Computed values

PBEsol at r2SCAN's lattice predicts that Al on Si's site next to interstitial Na in α-quartz SiO2 in P3221 (charge 0, C1 symmetry) has an average Al–O bond length over 4 bonds to the defect Al of 1.744 angstrom.